Simulation summary

| compound | space group | functional | formation energy [eV/atom] |
|---|---|---|---|
| NaInHfF6 | P-31c | DFT-r2SCAN | -3.32 |
| RuRhGaGe | F-43m | DFT-r2SCAN | -0.43 |
| Cd2Sn2Sb3As | C2 | r²SCAN+rVV10 | -0.08 |
| Sc3MgRu4 | R-3m | DFT-r2SCAN | -0.36 |